According to PBEsol at r2SCAN's lattice, an Al substitutional on La neighboring an Al substitutional on La ($\mathrm{Al_{La}}$–$\mathrm{Al_{La}}$) in A-La$_2$O$_3$ (charge 0, Ci but nearly C2h symmetry) has an average Al–O distance over 3 neighbors for the second of the defect's two Al atoms of 1.796 Å and a ⟨d(Al–O)⟩ over 3 O neighbors of one of the defect's two Al atoms of 1.796 Å.
At the HSE06 on r2SCAN geometries level, an O atom (bonded to 3 In and 1 Zn; 3.99 Å from the defect) at interstitial H (charge +1; as a hydroxyl; nearest metals Zn at 2.4 Å, In at 2.6 Å, In at 2.7 Å, In at 2.7 Å and Zn at 3.0 Å) in In-Zn-O in the amorphous phase (In:Zn at. ratio 2:1) (remark: such values missed their lab check; a learned potential made the glass; includes a lasting rearrangement of the glass) shows a ¹⁷O C_Q of -3.42 MHz.